First-principles data

| Crystal | System | Theory | Remark | Energy of the heaped or upright form less the flat-lying form [eV] |
|---|---|---|---|---|
| 6-atom ruthenium nucleus on the surface of monolayer MoS₂ | unreacted with the surface | HSE06+D3(BJ)//r2SCAN+rVV10 | the same calculation in r2SCAN+rVV10 missed its lab check; the program warned about an electronic state; its magnetic state differs between methods; the flat form isn't level | -1.77 |
| supported Mo2 cluster on low-cristobalite SiO₂(101) covered with OSiMe3 at 2.4 groups/nm² and OH at 2.4 groups/nm² | unreacted with the surface | rev-vdW-DF2 | the same calculation in r2SCAN+rVV10 missed its lab check; an atom lies within the surface; may include a change of the surface itself; rests on an intact structure that is metastable against reacting with the surface | -0.17 |
| adsorbed tungsten cluster of 2 atoms on clean α-Al₂O₃(0001) | unreacted with the surface | rev-vdW-DF2 | the same calculation in r2SCAN+rVV10 missed its lab check; the heaped form may be barely stable, or a saddle | 1.27 |
| 5-atom Sn cluster on the bare TiN(100) surface | unreacted with the surface | r2SCAN+rVV10 | this method missed its lab check; a larger cell may hold a lower, longer shape | 0.04 |
| In_3 cluster on Si(100)-(2×1) with H on both dimer atoms, one apiece | unreacted with the surface | r2SCAN+rVV10 | this method missed its lab check; rests on an intact structure that is metastable against reacting with the surface; the flat form isn't level | 0.62 |
| 5-atom molybdenum nucleus on the surface of monolayer WSe₂ | unreacted with the surface | rev-vdW-DF2 | the same calculation in r2SCAN+rVV10 missed its lab check | -1.49 |
| a 5-atom Ta cluster on bare θ-TaN(0001), ending in Ta | unreacted with the surface | r2SCAN+rVV10 | this method missed its lab check; the program warned about an electronic state; the slab's magnetism may be an artefact | 1.26 |